{"compound": "amorphous In-Ga-Zn oxide (In:Ga:Zn = 1:3:6)", "system": "mean spectrum of 8 random O atoms, defect-free, quenched sample 8, 1 eV broadening, energy scale calibrated to ZnO's measured peak", "method": "r2SCAN with a full core hole", "remark": "such values missed their lab check; a learned potential made the glass", "O K-edge onset energy (σ = 0.25 Mb) [eV]": 532.15, "O K-edge absorption centroid position in the 528–548 eV window [eV]": 538.58, "O K-edge NEXAFS peak energy (sole peak) [eV]": 534.9}
{"compound": "amorphous mixed oxide of indium, gallium and zinc in the atomic proportions 2:3:1", "system": "O atom (neighbours Ga at 1.86 Å (which has 4 O), In at 2.08 Å (5 O), In at 2.09 Å (6 O)), defect-free, quenched sample 5, 1 eV broadening, energy scale calibrated to ZnO's measured peak", "method": "r2SCAN with half a core hole", "remark": "such values missed their lab check; a learned potential made the glass", "O K-edge onset energy (σ = 0.25 Mb) [eV]": 531.73, "O K-edge absorption centroid position in the 528–548 eV window [eV]": 538.93, "E_peak (O K-edge XAS, peak 1 of 3) [eV]": 533.6, "energy position of oxygen K-edge XANES peak 2 of 3 [eV]": 539.6, "energy of the 3rd of 3 peaks in the O K-edge XAS spectrum [eV]": 544.6}
{"compound": "amorphous Ga-Zn mixed oxide with a molar Ga-to-Zn ratio of 5:1", "system": "O atom (neighbours Ga at 1.81 Å (which has 4 O), Ga at 1.83 Å (4 O), Zn at 2.08 Å (5 O); 2.68 Å from the defect) at an O vacancy (charge 0; the missing O was bonded to 3 Ga; nearest metals Ga at 1.6 Å, Ga at 1.7 Å, Ga at 2.3 Å, Ga at 3.2 Å and Ga at 3.3 Å), 1 eV broadening, energy scale calibrated to ZnO's measured peak", "method": "r2SCAN with half a core hole", "remark": "such values missed their lab check; a learned potential made the glass; includes a lasting rearrangement of the glass", "O K-edge onset energy (σ = 0.25 Mb) [eV]": 532.04, "O K-edge absorption centroid position in the 528–548 eV window [eV]": 539.50, "E_peak (O K-edge XAS, peak 1 of 5) [eV]": 535.7, "energy position of oxygen K-edge XANES peak 2 of 5 [eV]": 537.8, "energy of the 3rd of 5 peaks in the O K-edge XAS spectrum [eV]": 539.7, "energy of the 4th of 5 peaks in the oxygen K-edge X-ray absorption spectrum [eV]": 541.6}
{"compound": "amorphous In-Ga-Zn oxide (In:Ga:Zn = 3:2:1)", "system": "O atom (neighbours Ga at 1.92 Å (which has 3 O), In at 2.13 Å (6 O), In at 2.16 Å (5 O); 3.0 Å from the defect) at an O vacancy (charge 0; the missing O was bonded to 3 In and 1 Ga; nearest metals Ga at 1.4 Å, In at 1.8 Å, In at 2.3 Å, In at 2.9 Å and Ga at 3.7 Å), 1 eV broadening, energy scale calibrated to ZnO's measured peak", "method": "r2SCAN with a full core hole", "remark": "such values missed their lab check; a learned potential made the glass; the structure isn't a minimum in HSE06", "O K-edge onset energy (σ = 0.25 Mb) [eV]": 531.57, "O K-edge absorption centroid position in the 528–548 eV window [eV]": 538.43, "E_peak (O K-edge XAS, peak 1 of 3) [eV]": 533.2, "energy position of oxygen K-edge XANES peak 2 of 3 [eV]": 536.2, "energy of the 3rd of 3 peaks in the O K-edge XAS spectrum [eV]": 538.5}
{"compound": "amorphous Ga2O3", "system": "O atom (of a hydroxyl; neighbours Ga at 1.87 Å (which has 4 O), Ga at 2.22 Å (5 O); H at 0.969 Å; 0.97 Å from the defect) at interstitial H (charge +1; as a hydroxyl; nearest metals Ga at 2.4 Å, Ga at 2.7 Å, Ga at 3.1 Å, Ga at 3.3 Å and Ga at 3.3 Å), 1 eV broadening, energy scale calibrated to ZnO's measured peak", "method": "LAK with a full core hole on r2SCAN geometries", "remark": "such values missed their lab check; a learned potential made the glass", "O K-edge onset energy (σ = 0.25 Mb) [eV]": 533.02, "O K-edge absorption centroid position in the 528–548 eV window [eV]": 539.11, "E_peak (O K-edge XAS, peak 1 of 4) [eV]": 535.3, "energy position of oxygen K-edge XANES peak 2 of 4 [eV]": 538.6, "energy of the 3rd of 4 peaks in the O K-edge XAS spectrum [eV]": 540.5, "energy of the 4th of 4 peaks in the oxygen K-edge X-ray absorption spectrum [eV]": 545.6}
{"compound": "underdense amorphous InGaZnO4 of density 5.24 g/cm³", "system": "O atom (neighbours In at 2.12 Å (which has 6 O), In at 2.14 Å (5 O), In at 2.15 Å (6 O)), defect-free, quenched sample 8, 1 eV broadening, energy scale calibrated to ZnO's measured peak", "method": "r2SCAN with half a core hole", "remark": "such values missed their lab check; a learned potential made the glass", "O K-edge onset energy (σ = 0.25 Mb) [eV]": 530.95, "O K-edge absorption centroid position in the 528–548 eV window [eV]": 538.18, "E_peak (O K-edge XAS, peak 1 of 2) [eV]": 533.1, "energy position of oxygen K-edge XANES peak 2 of 2 [eV]": 538.8}
{"compound": "amorphous Ga-Zn mixed oxide with a molar Ga-to-Zn ratio of 1:5", "system": "O atom (neighbours Zn at 2.00 Å (which has 4 O), Zn at 2.01 Å (4 O), Zn at 2.05 Å (4 O), Zn at 2.06 Å (4 O); 2.86 Å from the defect) at an O vacancy (charge +2; the missing O was bonded to 1 Ga and 3 Zn; nearest metals Zn at 2.2 Å, Zn at 2.4 Å, Zn at 2.8 Å, Ga at 2.9 Å and Ga at 3.1 Å), 1 eV broadening, energy scale calibrated to ZnO's measured peak", "method": "r2SCAN with a full core hole", "remark": "such values missed their lab check; a learned potential made the glass; includes a lasting rearrangement of the glass", "O K-edge onset energy (σ = 0.25 Mb) [eV]": 531.57, "O K-edge absorption centroid position in the 528–548 eV window [eV]": 538.35, "E_peak (O K-edge XAS, peak 1 of 3) [eV]": 532.6, "energy position of oxygen K-edge XANES peak 2 of 3 [eV]": 535.3, "energy of the 3rd of 3 peaks in the O K-edge XAS spectrum [eV]": 541.9}
{"compound": "amorphous In-Zn mixed oxide with a molar In-to-Zn ratio of 2:1", "system": "O atom (neighbours Zn at 2.01 Å (which has 4 O), In at 2.11 Å (5 O), In at 2.20 Å (5 O), In at 2.32 Å (4 O); 3.29 Å from the defect) at an O vacancy (charge 0; the missing O was bonded to 3 In; nearest metals In at 1.4 Å, In at 2.1 Å, In at 2.4 Å, In at 3.3 Å and In at 3.3 Å), 1 eV broadening, energy scale calibrated to ZnO's measured peak", "method": "r2SCAN with half a core hole", "remark": "such values missed their lab check; a learned potential made the glass", "O K-edge onset energy (σ = 0.25 Mb) [eV]": 531.28, "O K-edge absorption centroid position in the 528–548 eV window [eV]": 538.08, "O K-edge NEXAFS peak energy (sole peak) [eV]": 535.0}
{"compound": "amorphous In-Zn oxide (In:Zn = 1:5)", "system": "O atom (neighbours Zn at 1.89 Å (which has 4 O), Zn at 1.91 Å (4 O), Zn at 1.93 Å (4 O)), defect-free, quenched sample 1, 1 eV broadening, energy scale calibrated to ZnO's measured peak", "method": "LAK with a full core hole on r2SCAN geometries", "remark": "such values missed their lab check; a learned potential made the glass", "O K-edge onset energy (σ = 0.25 Mb) [eV]": 531.51, "O K-edge absorption centroid position in the 528–548 eV window [eV]": 538.48, "E_peak (O K-edge XAS, peak 1 of 3) [eV]": 534.0, "energy position of oxygen K-edge XANES peak 2 of 3 [eV]": 536.2, "energy of the 3rd of 3 peaks in the O K-edge XAS spectrum [eV]": 542.0}
{"compound": "amorphous In-Zn mixed oxide with a molar In-to-Zn ratio of 5:1", "system": "O atom (neighbours In at 2.01 Å (which has 5 O), In at 2.02 Å (5 O), In at 2.11 Å (6 O)), defect-free, quenched sample 7, rearranged to a lower form, 1 eV broadening, energy scale calibrated to ZnO's measured peak", "method": "r2SCAN with half a core hole", "remark": "such values missed their lab check; a learned potential made the glass", "O K-edge onset energy (σ = 0.25 Mb) [eV]": 531.63, "O K-edge absorption centroid position in the 528–548 eV window [eV]": 538.49, "E_peak (O K-edge XAS, peak 1 of 3) [eV]": 534.7, "energy position of oxygen K-edge XANES peak 2 of 3 [eV]": 539.6, "energy of the 3rd of 3 peaks in the O K-edge XAS spectrum [eV]": 546.2}
{"compound": "amorphous In-Ga oxide (In:Ga = 3:1)", "system": "O atom (neighbours Ga at 1.93 Å (which has 4 O), In at 2.13 Å (5 O), In at 2.27 Å (6 O), In at 2.29 Å (6 O)), defect-free, quenched sample 5, 1 eV broadening, energy scale calibrated to ZnO's measured peak", "method": "r2SCAN with half a core hole", "remark": "such values missed their lab check; a learned potential made the glass", "O K-edge onset energy (σ = 0.25 Mb) [eV]": 531.96, "O K-edge absorption centroid position in the 528–548 eV window [eV]": 538.49, "E_peak (O K-edge XAS, peak 1 of 2) [eV]": 533.9, "energy position of oxygen K-edge XANES peak 2 of 2 [eV]": 538.4}
{"compound": "amorphous Ga-Zn oxide (Ga:Zn = 1:2)", "system": "O atom (neighbours Ga at 1.87 Å (which has 4 O), Ga at 1.95 Å (4 O), Zn at 2.07 Å (4 O), Zn at 2.16 Å (4 O); 2.89 Å from the defect) at an O vacancy (charge +2; the missing O was bonded to 3 Zn; nearest metals Zn at 2.1 Å, Zn at 2.7 Å, Zn at 2.7 Å, Ga at 3.2 Å and Zn at 3.3 Å), 1 eV broadening, energy scale calibrated to ZnO's measured peak", "method": "r2SCAN with a full core hole", "remark": "such values missed their lab check; a learned potential made the glass; includes a lasting rearrangement of the glass", "O K-edge onset energy (σ = 0.25 Mb) [eV]": 532.66, "O K-edge absorption centroid position in the 528–548 eV window [eV]": 538.77, "E_peak (O K-edge XAS, peak 1 of 3) [eV]": 534.8, "energy position of oxygen K-edge XANES peak 2 of 3 [eV]": 539.3, "energy of the 3rd of 3 peaks in the O K-edge XAS spectrum [eV]": 546.7}